Simulation summary

r²SCAN gives the (1 0 1) surface plane of tetragonal YbSi₃ (space group #139) a WF of 4.20 eV.
r²SCAN gives the (2 0 1) surface plane of orthorhombic Ag₅Au₂Al (space group #55) a WF of 4.64 eV.
r²SCAN predicts that the (3 1 0) surface plane of monoclinic Zr₈C₃O₂ (space group #12) has a WF of 3.09 eV.
r²SCAN gives the (112) surface of TaMn2B4 (space group Immm) a WF of 4.65 eV.